1. LaPd<sub>2</sub>Ga<sub>3</sub> in P6/mmm, No. 191, r2SCAN structure: r2SCAN+SOC + Boltzmann transport with a constant mean free path (remark: the same calculation in r2SCAN missed its lab check) apparent carrier density from the size of the mean Hall coefficient at 295 K 5.00 ×10²² cm⁻³, Hall mobility at 295 K per nm of mean free path 1.01 cm²/(V s)
2. L21 Cu<sub>2</sub>TiIn, r2SCAN structure: r2SCAN + Boltzmann transport with a constant mean free path (remark: this method missed its lab check) apparent carrier density from the size of the mean Hall coefficient at 295 K 2.78 ×10²² cm⁻³, Hall mobility at 295 K per nm of mean free path 1.82 cm²/(V s)
3. Zr<sub>5</sub>Pb<sub>3</sub>Sn in P6<sub>3</sub>/mcm, No. 193, r2SCAN structure: r2SCAN + Boltzmann transport with a constant mean free path (remark: this method missed its lab check; the bands' parts of the mean Hall coefficient nearly cancel, so unequal scattering could change even its sign; so anisotropic that a polycrystal's value can lie far from the mean) apparent carrier density from the size of the mean Hall coefficient at 295 K 2.51 ×10²² cm⁻³, Hall mobility at 295 K per nm of mean free path 1.05 cm²/(V s)
4. SrNi<sub>2</sub>P<sub>2</sub> in I4/mmm, No. 139, r2SCAN structure: r2SCAN + Boltzmann transport with a constant mean free path (remark: this method missed its lab check; the bands' parts of the mean Hall coefficient nearly cancel, so unequal scattering could change even its sign; so anisotropic that a polycrystal's value can lie far from the mean) apparent carrier density from the size of the mean Hall coefficient at 295 K 111 ×10²² cm⁻³, Hall mobility at 295 K per nm of mean free path 0.0527 cm²/(V s)
5. In<sub>4</sub>PbBi<sub>3</sub> in I4/mcm, No. 140, r2SCAN structure: PBEsol + Boltzmann transport with a constant mean free path (remark: the same calculation in r2SCAN missed its lab check; without dispersion, so weakly bound layers or chains may lie too far apart; so anisotropic that a polycrystal's value can lie far from the mean) apparent carrier density from the size of the mean Hall coefficient at 295 K 0.892 ×10²² cm⁻³, Hall mobility at 295 K per nm of mean free path 3.09 cm²/(V s)
6. Zr<sub>2</sub>CuSi<sub>4</sub> in Cmcm, No. 63, r2SCAN structure, axes c < a < b: r2SCAN+SOC + Boltzmann transport with a constant mean free path (remark: the same calculation in r2SCAN missed its lab check; so anisotropic that a polycrystal's value can lie far from the mean) apparent carrier density from the size of the mean Hall coefficient at 295 K 0.899 ×10²² cm⁻³, Hall mobility at 295 K per nm of mean free path 2.91 cm²/(V s)
7. BaZn<sub>2</sub> in C2/c, No. 15, r2SCAN structure, axes c < b < a: HSE06 + Boltzmann transport with a constant mean free path (remark: the same calculation in r2SCAN missed its lab check; in the main functional it relaxed into a higher symmetry; the mean Hall coefficient's sign depends on the scattering that is assumed) apparent carrier density from the size of the mean Hall coefficient at 295 K 1.27 ×10²² cm⁻³, Hall mobility at 295 K per nm of mean free path 2.32 cm²/(V s)
8. Ca<sub>2</sub>Hg in Pnma, No. 62, r2SCAN structure, axes b < a < c: r2SCAN + Boltzmann transport with a constant mean free path (remark: this method missed its lab check; so anisotropic that a polycrystal's value can lie far from the mean) apparent carrier density from the size of the mean Hall coefficient at 295 K 0.721 ×10²² cm⁻³, Hall mobility at 295 K per nm of mean free path 3.84 cm²/(V s)
9. ScPdGe in P-62m, No. 189, r2SCAN structure: LAK + Boltzmann transport with a constant mean free path (remark: the same calculation in r2SCAN missed its lab check) apparent carrier density from the size of the mean Hall coefficient at 295 K 15.7 ×10²² cm⁻³, Hall mobility at 295 K per nm of mean free path 0.275 cm²/(V s)
10. LaMg<sub>3</sub> in Fm-3m, No. 225, r2SCAN structure: HSE06 + Boltzmann transport with a constant mean free path (remark: the same calculation in r2SCAN missed its lab check) apparent carrier density from the size of the mean Hall coefficient at 295 K 3.09 ×10²² cm⁻³, Hall mobility at 295 K per nm of mean free path 1.15 cm²/(V s)
11. β-LiPb in Pm-3m, No. 221, r2SCAN structure: PBEsol + Boltzmann transport with a constant mean free path (remark: the same calculation in r2SCAN missed its lab check; the lattice has imaginary phonons at 295 K in one or more functionals) apparent carrier density from the size of the mean Hall coefficient at 295 K 39.8 ×10²² cm⁻³, Hall mobility at 295 K per nm of mean free path 0.185 cm²/(V s)
12. Hg<sub>3</sub>Tl in Pm-3m, No. 221, r2SCAN structure: r2SCAN + Boltzmann transport with a constant mean free path (remark: this method missed its lab check) apparent carrier density from the size of the mean Hall coefficient at 295 K 1.01 ×10²² cm⁻³, Hall mobility at 295 K per nm of mean free path 4.32 cm²/(V s)
13. BaNi<sub>2</sub>P<sub>2</sub> in I4/mmm, No. 139, r2SCAN structure: PBEsol + Boltzmann transport with a constant mean free path (remark: the same calculation in r2SCAN missed its lab check; so anisotropic that a polycrystal's value can lie far from the mean) apparent carrier density from the size of the mean Hall coefficient at 295 K 12.4 ×10²² cm⁻³, Hall mobility at 295 K per nm of mean free path 0.493 cm²/(V s)
14. Ni<sub>2</sub>NbAl in Fm-3m, No. 225, r2SCAN structure: HSE06 + Boltzmann transport with a constant mean free path (remark: the same calculation in r2SCAN missed its lab check; the lattice has imaginary phonons at 295 K in one or more functionals) apparent carrier density from the size of the mean Hall coefficient at 295 K 1.81 ×10²² cm⁻³, Hall mobility at 295 K per nm of mean free path 2.51 cm²/(V s)
15. HfCd in P4/nmm, No. 129, r2SCAN structure: HSE06 + Boltzmann transport with a constant mean free path (remark: the same calculation in r2SCAN missed its lab check) apparent carrier density from the size of the mean Hall coefficient at 295 K 2.00 ×10²² cm⁻³, Hall mobility at 295 K per nm of mean free path 1.84 cm²/(V s)
16. gamma''-NbNi3 in I4/mmm, r2SCAN structure: PBEsol + Boltzmann transport with a constant mean free path (remark: the same calculation in r2SCAN missed its lab check) apparent carrier density from the size of the mean Hall coefficient at 295 K 6.85 ×10²² cm⁻³, Hall mobility at 295 K per nm of mean free path 0.682 cm²/(V s)
17. V in Im-3m, r2SCAN structure: PBEsol + Boltzmann transport with a constant mean free path (remark: the same calculation in r2SCAN missed its lab check) apparent carrier density from the size of the mean Hall coefficient at 295 K 9.10 ×10²² cm⁻³, Hall mobility at 295 K per nm of mean free path 1.99 cm²/(V s)
18. CaCuIn2 in Cmcm, r2SCAN structure, axes a < c < b: LAK + Boltzmann transport with a constant mean free path (remark: the same calculation in r2SCAN missed its lab check) apparent carrier density from the size of the mean Hall coefficient at 295 K 8.29 ×10²² cm⁻³, Hall mobility at 295 K per nm of mean free path 0.385 cm²/(V s)
19. CaAg in Cmcm, No. 63, r2SCAN structure, axes a < c < b: PBEsol + Boltzmann transport with a constant mean free path (remark: the same calculation in r2SCAN missed its lab check) apparent carrier density from the size of the mean Hall coefficient at 295 K 10.7 ×10²² cm⁻³, Hall mobility at 295 K per nm of mean free path 0.418 cm²/(V s)
20. Sr<sub>2</sub>Pd in Pnma, No. 62, r2SCAN structure, axes b < a < c: r2SCAN+SOC + Boltzmann transport with a constant mean free path (remark: the same calculation in r2SCAN missed its lab check) apparent carrier density from the size of the mean Hall coefficient at 295 K 0.632 ×10²² cm⁻³, Hall mobility at 295 K per nm of mean free path 2.30 cm²/(V s)
21. LaAlSi<sub>2</sub> in P-3m1, No. 164, r2SCAN structure: r2SCAN + Boltzmann transport with a constant mean free path (remark: this method missed its lab check; so anisotropic that a polycrystal's value can lie far from the mean) apparent carrier density from the size of the mean Hall coefficient at 295 K 0.574 ×10²² cm⁻³, Hall mobility at 295 K per nm of mean free path 4.57 cm²/(V s)
22. YAu<sub>2</sub>Si<sub>2</sub> in I4/mmm, No. 139, r2SCAN structure: r2SCAN + Boltzmann transport with a constant mean free path (remark: this method missed its lab check) apparent carrier density from the size of the mean Hall coefficient at 295 K 1.76 ×10²² cm⁻³, Hall mobility at 295 K per nm of mean free path 2.06 cm²/(V s)
23. BaPdSi in P2<sub>1</sub>3, No. 198, r2SCAN structure: PBEsol + Boltzmann transport with a constant mean free path (remark: the same calculation in r2SCAN missed its lab check) apparent carrier density from the size of the mean Hall coefficient at 295 K 0.406 ×10²² cm⁻³, Hall mobility at 295 K per nm of mean free path 3.25 cm²/(V s)
24. SrPd2Ge2 in I4/mmm, r2SCAN structure: LAK + Boltzmann transport with a constant mean free path (remark: the same calculation in r2SCAN missed its lab check) apparent carrier density from the size of the mean Hall coefficient at 295 K 15.0 ×10²² cm⁻³, Hall mobility at 295 K per nm of mean free path 0.371 cm²/(V s)